Crystal	Symmetry	Theory	Calculated Eg [eV]
ordered SnS0.2Se0.2Te0.6	I4mm	HSE06	0.22